A surface As atom (bonded to Ga, and to O and Ru of the adsorbate; 1.5 Å above the adsorbate-free surface's top heavy atom) beside intact adsorbed RuO4 on bare In0.5Ga0.5As(110) (coverage 0.69 per nm²) was studied in r2SCAN ΔSCF on r2SCAN+rVV10 geometries (remark: its lab check passed, but had no case like this; the alloy is an ordered stand-in; a bond of the surface opens; less sure, as electrons probably drifted into a level that the hole pulls down), where its As 3d5/2 core-level shift with respect to the substrate line equals 1.27 eV and its relaxation contribution to the As 3d5/2 chemical shift with respect to the substrate peak equals 0.21 eV.